At the r²SCAN+rVV10 with HSE06 band edges level, Ni_Ga in Ag2GaAlSe4 in I-4 (in the growth that favours it most) shows a defect formation energy E^f for a mid-gap Fermi level of 0.75 eV.